Computed values

At the HSE06 level, a (100)-oriented surface of RhAsTe in Pca21, no. 29 (9.2 Å film) shows a surface energy of 1.0 J/m2. According to r²SCAN, N on the S site (N_S) in a sheet of Ga2SeS (1 in 8) has a net spin moment of the cell of 1 μB and a largest spin moment on one atom of 0.413 μB. At the rev-vdW-DF2 level, W3S5Te in Cm, no. 8 (remark: doubtful) shows a mean electron mass of 0.53 m_e. At the r²SCAN level, a (11-20)-oriented surface of In5Te2Se2S in R3m, no. 160 (4.2 Å film) shows a surface energy of 0.1 J/m2.